## C40 NbSi₂ (space group #181)
PBEsol results
ρ_ph(300 K) in the ab plane: 41.38 μΩ·cm
phonon-limited resistivity along the c axis at room temperature: 22.41 μΩ·cm
λ_e-ph: 0.354
mean free path of electrons at room temperature: 7.352 nm
measured: resistivity 39.2 μΩ cm (CrSi2 type, single crystal, in the basal plane, 298 K), resistivity 22.01 μΩ cm (single crystal, along c, 293 K)

## LaPtCu₄ (space group #187), in the unit cell of SrPtCu₄
PBEsol results
ρ_ph(300 K) in the ab plane: 27.65 μΩ·cm
phonon-limited resistivity along the c axis at room temperature: 12.95 μΩ·cm
λ_e-ph: 0.285
mean free path of electrons at room temperature: 7.610 nm

## Ti6IrPd (space group I4/mmm)
r2SCAN results
ρ_ph(300 K) in the ab plane: 67.24 μΩ·cm
phonon-limited resistivity along the c axis at room temperature: 125.7 μΩ·cm
λ_e-ph: 0.736
mean free path of electrons at room temperature: 1.894 nm

## CaAuSi (space group P-6m2), on the lattice of SrAuSi
r2SCAN results
ρ_ph(300 K) in the ab plane: 15.14 μΩ·cm
phonon-limited resistivity along the c axis at room temperature: 61.73 μΩ·cm
λ_e-ph: 0.484
mean free path of electrons at room temperature: 7.394 nm

## YTi₂Rh₃ (space group #123)
r2SCAN results
ρ_ph(300 K) in the ab plane: 36.24 μΩ·cm
phonon-limited resistivity along the c axis at room temperature: 164.2 μΩ·cm
λ_e-ph: 0.404
mean free path of electrons at room temperature: 4.704 nm

## Ti₄CuAg (space group #123), in the unit cell of Ti₄AuAg
PBEsol results
ρ_ph(300 K) in the ab plane: 45.49 μΩ·cm
phonon-limited resistivity along the c axis at room temperature: 42.23 μΩ·cm
λ_e-ph: 0.358
mean free path of electrons at room temperature: 4.562 nm

## Ta2W3Ti2 (space group R-3m)
r2SCAN results
ρ_ph(300 K) in the ab plane: 33.32 μΩ·cm
phonon-limited resistivity along the c axis at room temperature: 34.76 μΩ·cm
λ_e-ph: 0.847
mean free path of electrons at room temperature: 2.829 nm

## Ag₂Al₇ (space group #162)
r2SCAN results
ρ_ph(300 K) in the ab plane: 6.568 μΩ·cm
phonon-limited resistivity along the c axis at room temperature: 7.482 μΩ·cm
λ_e-ph: 0.438
mean free path of electrons at room temperature: 13.17 nm

## BaAgGe (space group P-6m2)
PBEsol results
remark: doubtful: two programs disagree under PBEsol
ρ_ph(300 K) in the ab plane: 60.75 μΩ·cm
phonon-limited resistivity along the c axis at room temperature: 202.0 μΩ·cm
λ_e-ph: 0.986

## Y₃AlN (space group #221), biaxially strained by +1.6% in the (111) plane
r2SCAN results
ρ_ph(300 K) in the ab plane: 27.36 μΩ·cm
phonon-limited resistivity along the c axis at room temperature: 26.87 μΩ·cm
λ_e-ph: 0.228
mean free path of electrons at room temperature: 8.712 nm

## Hf₄AlSiC₂ (space group #187), in the unit cell of Ti₄AlSiC₂
PBEsol results
ρ_ph(300 K) in the ab plane: 13.45 μΩ·cm
phonon-limited resistivity along the c axis at room temperature: 18.01 μΩ·cm
λ_e-ph: 0.250
mean free path of electrons at room temperature: 10.73 nm

## Mg2Sc2Cu3Zn (space group P-4m2), on the lattice of Mg2Sc2Au3Zn
PBEsol results
ρ_ph(300 K) in the ab plane: 25.00 μΩ·cm
phonon-limited resistivity along the c axis at room temperature: 24.92 μΩ·cm
λ_e-ph: 0.505
mean free path of electrons at room temperature: 4.601 nm

## hcp Zn (space group #194), starting from hexagonal close packing
r2SCAN results
ρ_ph(300 K) in the ab plane: 5.921 μΩ·cm
phonon-limited resistivity along the c axis at room temperature: 6.961 μΩ·cm
λ_e-ph: 0.460
mean free path of electrons at room temperature: 16.39 nm
measured: resistivity 5.81 μΩ cm (in the basal plane, 293 K), resistivity 6.23 μΩ cm (single crystal, along c, 293 K), electron–phonon coupling constant 0.38 (hcp)

## Ti₂GaC (space group #160)
r2SCAN results
ρ_ph(300 K) in the ab plane: 10.60 μΩ·cm
phonon-limited resistivity along the c axis at room temperature: 102.2 μΩ·cm
λ_e-ph: 0.181
mean free path of electrons at room temperature: 12.90 nm

## MoGaSb (space group #107)
r2SCAN results
remark: doubtful
ρ_ph(300 K) in the ab plane: 46.60 μΩ·cm
phonon-limited resistivity along the c axis at room temperature: 42.54 μΩ·cm
λ_e-ph: 0.097
mean free path of electrons at room temperature: 20.51 nm

## Zr2C (space group P-3m1)
r2SCAN results
ρ_ph(300 K) in the ab plane: 20.22 μΩ·cm
phonon-limited resistivity along the c axis at room temperature: 47.91 μΩ·cm
λ_e-ph: 0.257
mean free path of electrons at room temperature: 7.389 nm

## HfTiCN (space group I41md)
r2SCAN results
ρ_ph(300 K) in the ab plane: 16.78 μΩ·cm
phonon-limited resistivity along the c axis at room temperature: 26.20 μΩ·cm
λ_e-ph: 0.472
mean free path of electrons at room temperature: 6.232 nm

## Pt₂Te (space group #194)
PBEsol results
ρ_ph(300 K) in the ab plane: 15.11 μΩ·cm
phonon-limited resistivity along the c axis at room temperature: 11.97 μΩ·cm
λ_e-ph: 0.445
mean free path of electrons at room temperature: 8.280 nm

## YAuInGa4 (space group P4/mmm)
r2SCAN results
ρ_ph(300 K) in the ab plane: 19.20 μΩ·cm
phonon-limited resistivity along the c axis at room temperature: 42.17 μΩ·cm
λ_e-ph: 0.690
mean free path of electrons at room temperature: 5.802 nm

## SrNiZnGe₂ (space group #107)
r2SCAN results
ρ_ph(300 K) in the ab plane: 23.24 μΩ·cm
phonon-limited resistivity along the c axis at room temperature: 28.53 μΩ·cm
λ_e-ph: 0.571
mean free path of electrons at room temperature: 6.226 nm

## BaAuZnGe₂ (space group #107)
r2SCAN results
ρ_ph(300 K) in the ab plane: 29.54 μΩ·cm
phonon-limited resistivity along the c axis at room temperature: 30.06 μΩ·cm
λ_e-ph: 0.501
mean free path of electrons at room temperature: 8.135 nm

## SrMgTiPt₂ (space group #119)
r2SCAN results
ρ_ph(300 K) in the ab plane: 46.95 μΩ·cm
phonon-limited resistivity along the c axis at room temperature: 71.18 μΩ·cm
λ_e-ph: 0.338
mean free path of electrons at room temperature: 4.151 nm

## zeta-V₄C₃
r2SCAN results
ρ_ph(300 K) in the ab plane: 28.41 μΩ·cm
phonon-limited resistivity along the c axis at room temperature: 52.35 μΩ·cm
λ_e-ph: 0.330
mean free path of electrons at room temperature: 4.960 nm

## LaHfAs₂ (space group #166)
r2SCAN results
ρ_ph(300 K) in the ab plane: 21.76 μΩ·cm
phonon-limited resistivity along the c axis at room temperature: 23.14 μΩ·cm
λ_e-ph: 0.321
mean free path of electrons at room temperature: 7.918 nm